Simulation summary

scandium monosilicide (space group Cmcm, no. 63), silicon vacancy
functional: r2SCAN + dilute-defect thermodynamics with r2SCAN vibrations
remark: this method missed its lab check on diffusion in compounds
base-10 logarithm of the equilibrium number of defects per lattice site at 400 °C in the stoichiometric compound: -15.2
log₁₀ of the thermal-equilibrium defect concentration per lattice site at 400 °C for an 0.2 at.% Sc excess: -2.4
log₁₀ of the thermal-equilibrium defect concentration per lattice site at 400 °C for an 0.2 at.% Si excess: -24.0

Al8Mo3 (space group C2/m), interstitial Mo, in an open site, not as a dumbbell, lowest such form found, cell with β = 101°
functional: PBEsol + dilute-defect thermodynamics with r2SCAN vibrations
remark: not checked against measurements
base-10 logarithm of the equilibrium number of defects per lattice site at 400 °C in the stoichiometric compound: -38.2
log₁₀ of the thermal-equilibrium defect concentration per lattice site at 400 °C for an 0.2 at.% Al excess: -45.3
log₁₀ of the thermal-equilibrium defect concentration per lattice site at 400 °C for an 0.2 at.% Mo excess: -31.5

dinickel silicide (space group Pnma, no. 62), nickel interstitial, Ni-Ni dumbbell on the Ni site, approximately along ⟨010⟩
functional: PBEsol + dilute-defect thermodynamics with r2SCAN vibrations
remark: not checked against measurements
base-10 logarithm of the equilibrium number of defects per lattice site at 400 °C in the stoichiometric compound: -22.7
log₁₀ of the thermal-equilibrium defect concentration per lattice site at 400 °C for an 0.2 at.% Ni excess: -21.1
log₁₀ of the thermal-equilibrium defect concentration per lattice site at 400 °C for an 0.2 at.% Si excess: -27.1

NiAl₃ (space group Pnma, no. 62), aluminum interstitial, most stable open-site configuration found, dumbbells excluded
functional: PBEsol + dilute-defect thermodynamics with r2SCAN vibrations
remark: not checked against measurements
base-10 logarithm of the equilibrium number of defects per lattice site at 400 °C in the stoichiometric compound: -17.0
log₁₀ of the thermal-equilibrium defect concentration per lattice site at 400 °C for an 0.2 at.% Al excess: -15.5
log₁₀ of the thermal-equilibrium defect concentration per lattice site at 400 °C for an 0.2 at.% Ni excess: -18.2

cobalt monosilicide (space group P2₁3, no. 198), silicon interstitial, most stable open-site configuration found, dumbbells excluded
functional: PBEsol + dilute-defect thermodynamics with r2SCAN vibrations
remark: not checked against measurements; the vibrations' electronic state is unsure
base-10 logarithm of the equilibrium number of defects per lattice site at 400 °C in the stoichiometric compound: -48.0
log₁₀ of the thermal-equilibrium defect concentration per lattice site at 400 °C for an 0.2 at.% Co excess: -51.6
log₁₀ of the thermal-equilibrium defect concentration per lattice site at 400 °C for an 0.2 at.% Si excess: -40.9

rhodium silicide (space group P2₁3, no. 198), rhodium on the silicon site
functional: r2SCAN + dilute-defect thermodynamics with r2SCAN vibrations
remark: not checked against measurements
base-10 logarithm of the equilibrium number of defects per lattice site at 400 °C in the stoichiometric compound: -14.0
log₁₀ of the thermal-equilibrium defect concentration per lattice site at 400 °C for an 0.2 at.% Rh excess: -3.3
log₁₀ of the thermal-equilibrium defect concentration per lattice site at 400 °C for an 0.2 at.% Si excess: -25.0

Hf2Si (space group I4/mcm), interstitial Hf, in an open site, not as a dumbbell, lowest such form found
functional: RPBE + dilute-defect thermodynamics with r2SCAN vibrations
remark: not checked against measurements
base-10 logarithm of the equilibrium number of defects per lattice site at 400 °C in the stoichiometric compound: -51.2
log₁₀ of the thermal-equilibrium defect concentration per lattice site at 400 °C for an 0.2 at.% Hf excess: -44.0
log₁₀ of the thermal-equilibrium defect concentration per lattice site at 400 °C for an 0.2 at.% Si excess: -56.1

MoAl₅ (space group R3̄c, no. 167), molybdenum vacancy
functional: r2SCAN + dilute-defect thermodynamics with r2SCAN vibrations
remark: this method missed its lab check on diffusion in compounds
base-10 logarithm of the equilibrium number of defects per lattice site at 400 °C in the stoichiometric compound: -9.5
log₁₀ of the thermal-equilibrium defect concentration per lattice site at 400 °C for an 0.2 at.% Al excess: -5.7
log₁₀ of the thermal-equilibrium defect concentration per lattice site at 400 °C for an 0.2 at.% Mo excess: -20.6

calcium disilicide (space group R3̄m, no. 166), calcium interstitial, most stable open-site configuration found, dumbbells excluded
functional: PBEsol + dilute-defect thermodynamics with r2SCAN vibrations
remark: not checked against measurements
base-10 logarithm of the equilibrium number of defects per lattice site at 400 °C in the stoichiometric compound: -25.8
log₁₀ of the thermal-equilibrium defect concentration per lattice site at 400 °C for an 0.2 at.% Ca excess: -15.9
log₁₀ of the thermal-equilibrium defect concentration per lattice site at 400 °C for an 0.2 at.% Si excess: -29.5

AlIr (space group Pm3̄m, no. 221), aluminum vacancy
functional: PBEsol + dilute-defect thermodynamics with r2SCAN vibrations
remark: the same calculation in r2SCAN missed its lab check on diffusion in compounds; pairs of vacancies form at almost no cost in this crystal
base-10 logarithm of the equilibrium number of defects per lattice site at 400 °C in the stoichiometric compound: -3.1
log₁₀ of the thermal-equilibrium defect concentration per lattice site at 400 °C for an 0.2 at.% Al excess: -3.7
log₁₀ of the thermal-equilibrium defect concentration per lattice site at 400 °C for an 0.2 at.% Ir excess: -2.4

AlSc (space group Pm3̄m, no. 221), aluminum interstitial, Al-Al dumbbell on the Al site, approximately along ⟨-111⟩
functional: r2SCAN + dilute-defect thermodynamics with r2SCAN vibrations
remark: not checked against measurements
base-10 logarithm of the equilibrium number of defects per lattice site at 400 °C in the stoichiometric compound: -21.9
log₁₀ of the thermal-equilibrium defect concentration per lattice site at 400 °C for an 0.2 at.% Al excess: -20.1
log₁₀ of the thermal-equilibrium defect concentration per lattice site at 400 °C for an 0.2 at.% Sc excess: -23.6

Al₃Ni₅ (space group Cmmm, no. 65), aluminum interstitial, near-⟨100⟩ Al-Ni split interstitial at the Ni site, cell setting with a < b
functional: PBEsol + dilute-defect thermodynamics with r2SCAN vibrations
remark: not checked against measurements
base-10 logarithm of the equilibrium number of defects per lattice site at 400 °C in the stoichiometric compound: -30.1
log₁₀ of the thermal-equilibrium defect concentration per lattice site at 400 °C for an 0.2 at.% Al excess: -29.3
log₁₀ of the thermal-equilibrium defect concentration per lattice site at 400 °C for an 0.2 at.% Ni excess: -30.9

palladium silicide (space group P6̄2m, no. 189), silicon on the palladium site, mult. 3, site sym. m2m, lowest such form obtained
functional: RPBE + dilute-defect thermodynamics with r2SCAN vibrations
remark: not checked against measurements; the vibrations may not be converged with the k-points; the crystal distorts easily, so it may depend on the cell; may be far off, as the crystal is nearly unstable
base-10 logarithm of the equilibrium number of defects per lattice site at 400 °C in the stoichiometric compound: -15.9
log₁₀ of the thermal-equilibrium defect concentration per lattice site at 400 °C for an 0.2 at.% Pd excess: -23.7
log₁₀ of the thermal-equilibrium defect concentration per lattice site at 400 °C for an 0.2 at.% Si excess: -6.7

ditantalum silicide (space group I4/mcm, no. 140), tantalum vacancy
functional: PBEsol + dilute-defect thermodynamics with r2SCAN vibrations
remark: the same calculation in r2SCAN missed its lab check on diffusion in compounds
base-10 logarithm of the equilibrium number of defects per lattice site at 400 °C in the stoichiometric compound: -20.5
log₁₀ of the thermal-equilibrium defect concentration per lattice site at 400 °C for an 0.2 at.% Si excess: -15.6
log₁₀ of the thermal-equilibrium defect concentration per lattice site at 400 °C for an 0.2 at.% Ta excess: -27.1

ScAl₂ (space group Fd3̄m, no. 227), Sc_Al antisite paired with an Al interstitial, energetically most favorable configuration among those sampled
functional: r2SCAN + dilute-defect thermodynamics with r2SCAN vibrations
remark: not checked against measurements
base-10 logarithm of the equilibrium number of defects per lattice site at 400 °C in the stoichiometric compound: -31.6
log₁₀ of the thermal-equilibrium defect concentration per lattice site at 400 °C for an 0.2 at.% Al excess: -37.0
log₁₀ of the thermal-equilibrium defect concentration per lattice site at 400 °C for an 0.2 at.% Sc excess: -26.1

niobium trialuminide (space group I4/mmm, no. 139), aluminum vacancy, site with mult. 2, site symm. 4/mmm, Al3Ti-type (D0_22) structure
functional: r2SCAN + dilute-defect thermodynamics with r2SCAN vibrations
remark: this method missed its lab check on diffusion in compounds
base-10 logarithm of the equilibrium number of defects per lattice site at 400 °C in the stoichiometric compound: -15.3
log₁₀ of the thermal-equilibrium defect concentration per lattice site at 400 °C for an 0.2 at.% Al excess: -18.9
log₁₀ of the thermal-equilibrium defect concentration per lattice site at 400 °C for an 0.2 at.% Nb excess: -12.6

osmium monosilicide (space group Pm3̄m, no. 221), silicon interstitial, most stable open-site configuration found, dumbbells excluded
functional: RPBE + dilute-defect thermodynamics with r2SCAN vibrations
remark: not checked against measurements; uses lower magnetic states in which it wasn't relaxed
base-10 logarithm of the equilibrium number of defects per lattice site at 400 °C in the stoichiometric compound: -43.7
log₁₀ of the thermal-equilibrium defect concentration per lattice site at 400 °C for an 0.2 at.% Os excess: -48.4
log₁₀ of the thermal-equilibrium defect concentration per lattice site at 400 °C for an 0.2 at.% Si excess: -39.1

YAl₃ (space group P6₃/mmc, no. 194), yttrium on the aluminum site
functional: PBEsol + dilute-defect thermodynamics with r2SCAN vibrations
remark: not checked against measurements
base-10 logarithm of the equilibrium number of defects per lattice site at 400 °C in the stoichiometric compound: -16.1
log₁₀ of the thermal-equilibrium defect concentration per lattice site at 400 °C for an 0.2 at.% Al excess: -24.9
log₁₀ of the thermal-equilibrium defect concentration per lattice site at 400 °C for an 0.2 at.% Y excess: -2.7

CaAl₂ (space group Fd3̄m, no. 227), aluminum on the calcium site
functional: r2SCAN + dilute-defect thermodynamics with r2SCAN vibrations
remark: not checked against measurements
base-10 logarithm of the equilibrium number of defects per lattice site at 400 °C in the stoichiometric compound: -9.5
log₁₀ of the thermal-equilibrium defect concentration per lattice site at 400 °C for an 0.2 at.% Al excess: -2.7
log₁₀ of the thermal-equilibrium defect concentration per lattice site at 400 °C for an 0.2 at.% Ca excess: -19.1

rhodium aluminide (space group Pm3̄m, no. 221), rhodium on the aluminum site
functional: PBEsol + dilute-defect thermodynamics with r2SCAN vibrations
remark: not checked against measurements
base-10 logarithm of the equilibrium number of defects per lattice site at 400 °C in the stoichiometric compound: -15.3
log₁₀ of the thermal-equilibrium defect concentration per lattice site at 400 °C for an 0.2 at.% Al excess: -27.3
log₁₀ of the thermal-equilibrium defect concentration per lattice site at 400 °C for an 0.2 at.% Rh excess: -3.4

LuSi (space group Cmcm), Lu vacancy
functional: RPBE + dilute-defect thermodynamics with r2SCAN vibrations
remark: the same calculation in r2SCAN missed its lab check on diffusion in compounds
base-10 logarithm of the equilibrium number of defects per lattice site at 400 °C in the stoichiometric compound: -13.2
log₁₀ of the thermal-equilibrium defect concentration per lattice site at 400 °C for an 0.2 at.% Lu excess: -24.0
log₁₀ of the thermal-equilibrium defect concentration per lattice site at 400 °C for an 0.2 at.% Si excess: -6.3

Re2Al (space group I4/mmm), interstitial Al, Al-Re dumbbell on Re's site, oriented about ⟨01-1⟩
functional: r2SCAN + dilute-defect thermodynamics with r2SCAN vibrations
remark: not checked against measurements
base-10 logarithm of the equilibrium number of defects per lattice site at 400 °C in the stoichiometric compound: -53.6
log₁₀ of the thermal-equilibrium defect concentration per lattice site at 400 °C for an 0.2 at.% Al excess: -48.8
log₁₀ of the thermal-equilibrium defect concentration per lattice site at 400 °C for an 0.2 at.% Re excess: -58.4

titanium trialuminide (space group I4/mmm, no. 139), titanium interstitial, Ti–Al split dumbbell centred on an Al site, aligned close to ⟨001⟩, Al3Ti-type (D0_22) structure
functional: r2SCAN + dilute-defect thermodynamics with r2SCAN vibrations
remark: not checked against measurements; uses lower magnetic states in which it wasn't relaxed
base-10 logarithm of the equilibrium number of defects per lattice site at 400 °C in the stoichiometric compound: -33.7
log₁₀ of the thermal-equilibrium defect concentration per lattice site at 400 °C for an 0.2 at.% Al excess: -39.0
log₁₀ of the thermal-equilibrium defect concentration per lattice site at 400 °C for an 0.2 at.% Ti excess: -28.4

trimolybdenum silicide (space group Pm3̄n, no. 223), Mo_Si antisite paired with an Si interstitial, energetically most favorable configuration among those sampled
functional: PBEsol + dilute-defect thermodynamics with r2SCAN vibrations
remark: not checked against measurements
base-10 logarithm of the equilibrium number of defects per lattice site at 400 °C in the stoichiometric compound: -50.0
log₁₀ of the thermal-equilibrium defect concentration per lattice site at 400 °C for an 0.2 at.% Mo excess: -47.7
log₁₀ of the thermal-equilibrium defect concentration per lattice site at 400 °C for an 0.2 at.% Si excess: -52.3

Al6Re (space group Cmcm), Al vacancy, site of multiplicity 8 and symmetry ..m
functional: PBEsol + dilute-defect thermodynamics with r2SCAN vibrations
remark: the same calculation in r2SCAN missed its lab check on diffusion in compounds
base-10 logarithm of the equilibrium number of defects per lattice site at 400 °C in the stoichiometric compound: -17.5
log₁₀ of the thermal-equilibrium defect concentration per lattice site at 400 °C for an 0.2 at.% Al excess: -18.6
log₁₀ of the thermal-equilibrium defect concentration per lattice site at 400 °C for an 0.2 at.% Re excess: -16.2

diplatinum silicide (space group I4/mmm, no. 139), platinum vacancy
functional: PBEsol + dilute-defect thermodynamics with r2SCAN vibrations
remark: the same calculation in r2SCAN missed its lab check on diffusion in compounds
base-10 logarithm of the equilibrium number of defects per lattice site at 400 °C in the stoichiometric compound: -10.0
log₁₀ of the thermal-equilibrium defect concentration per lattice site at 400 °C for an 0.2 at.% Pt excess: -13.9
log₁₀ of the thermal-equilibrium defect concentration per lattice site at 400 °C for an 0.2 at.% Si excess: -4.3

Al2La (space group Fd-3m), La on Al's site paired with interstitial Al, lowest such form found
functional: RPBE + dilute-defect thermodynamics with r2SCAN vibrations
remark: not checked against measurements
base-10 logarithm of the equilibrium number of defects per lattice site at 400 °C in the stoichiometric compound: -26.2
log₁₀ of the thermal-equilibrium defect concentration per lattice site at 400 °C for an 0.2 at.% Al excess: -31.6
log₁₀ of the thermal-equilibrium defect concentration per lattice site at 400 °C for an 0.2 at.% La excess: -19.8

RuAl (space group Pm-3m), interstitial Al, Al-Al dumbbell on Al's site, oriented about ⟨110⟩
functional: r2SCAN + dilute-defect thermodynamics with r2SCAN vibrations
remark: not checked against measurements; uses lower magnetic states in which it wasn't relaxed
base-10 logarithm of the equilibrium number of defects per lattice site at 400 °C in the stoichiometric compound: -38.4
log₁₀ of the thermal-equilibrium defect concentration per lattice site at 400 °C for an 0.2 at.% Al excess: -36.4
log₁₀ of the thermal-equilibrium defect concentration per lattice site at 400 °C for an 0.2 at.% Ru excess: -40.4

nickel disilicide (space group Fm3̄m, no. 225), nickel interstitial, most stable open-site configuration found, dumbbells excluded
functional: RPBE + dilute-defect thermodynamics with r2SCAN vibrations
remark: not checked against measurements; which defect holds an off-stoichiometry is unsure
base-10 logarithm of the equilibrium number of defects per lattice site at 400 °C in the stoichiometric compound: -12.3
log₁₀ of the thermal-equilibrium defect concentration per lattice site at 400 °C for an 0.2 at.% Ni excess: -10.4
log₁₀ of the thermal-equilibrium defect concentration per lattice site at 400 °C for an 0.2 at.% Si excess: -14.9

AlZr (space group Cmcm, no. 63), aluminum on the zirconium site
functional: PBEsol + dilute-defect thermodynamics with r2SCAN vibrations
remark: not checked against measurements
base-10 logarithm of the equilibrium number of defects per lattice site at 400 °C in the stoichiometric compound: -8.4
log₁₀ of the thermal-equilibrium defect concentration per lattice site at 400 °C for an 0.2 at.% Al excess: -2.7
log₁₀ of the thermal-equilibrium defect concentration per lattice site at 400 °C for an 0.2 at.% Zr excess: -14.2

AlOs (space group Pm3̄m, no. 221), aluminum on the osmium site
functional: r2SCAN + dilute-defect thermodynamics with r2SCAN vibrations
remark: not checked against measurements; uses lower magnetic states in which it wasn't relaxed
base-10 logarithm of the equilibrium number of defects per lattice site at 400 °C in the stoichiometric compound: -6.5
log₁₀ of the thermal-equilibrium defect concentration per lattice site at 400 °C for an 0.2 at.% Al excess: -2.7
log₁₀ of the thermal-equilibrium defect concentration per lattice site at 400 °C for an 0.2 at.% Os excess: -10.2

WAl₅ (space group P6₃22, no. 182), aluminum interstitial, two Al atoms sharing one Al site (split interstitial), lowest in energy of those found
functional: PBEsol + dilute-defect thermodynamics with r2SCAN vibrations
remark: not checked against measurements
base-10 logarithm of the equilibrium number of defects per lattice site at 400 °C in the stoichiometric compound: -30.7
log₁₀ of the thermal-equilibrium defect concentration per lattice site at 400 °C for an 0.2 at.% Al excess: -29.4
log₁₀ of the thermal-equilibrium defect concentration per lattice site at 400 °C for an 0.2 at.% W excess: -32.0